Computed values

[DFT-PBEsol] AgAuSn8 in C222: energy of formation = -0.07 eV/atom
[DFT-PBE] W6ZnSiTe6 in P-6: energy of formation = 0.19 eV/atom
[DFT-PBE] YAlO3 in I4/mcm: energy of formation = -3.29 eV/atom; vs experimental value: YAlO3 (perovskite, Pnma): formation enthalpy = -3.7589 eV/atom (298 K)
[MACE-MPA-0+D3(BJ) (machine-learned potential)] inverse spinel MgGa2O4 in Imma: energy of formation = -2.38 eV/atom
[SevenNet-l3i5 (machine-learned potential)] indium(III) selenide, sheet: energy of formation = -0.49 eV/atom
[DFT-PBE] RbAgF3 in Pm-3m, optimized from a Cmmm geometry: energy of formation = -1.97 eV/atom
[DFT-PBE] IrCu2 in P-3m1: energy of formation = 0.06 eV/atom
[DFT-PBEsol] HfWTi2O8 in Pmmm: energy of formation = -2.86 eV/atom
[PET-OMat-S (machine-learned potential)] CdMg7S6Te2 in P3m1: energy of formation = -1.15 eV/atom
[PET-OMat-S (machine-learned potential)] MgLiSn in F-43m: energy of formation = -0.12 eV/atom
[DFT (LDA)] PbSnSbF in Amm2: energy of formation = -0.69 eV/atom
[PET-MAD-S 1.6 (machine-learned potential)] CsRb3Se6 in Cm: energy of formation = -0.98 eV/atom